Computed values

| Crystal | System | Functional | Remark | Energy change on moving the solute from a substitutional site in bulk MoSi2 to the most stable segregation site [eV] |
|---|---|---|---|---|
| P_Mo at the (211) twin boundary in C11b MoSi2 | 1 solute atom per 0.85 nm² | r2SCAN | not checked against measurements; the solute relaxes over 1 Å off that site | -2.54 |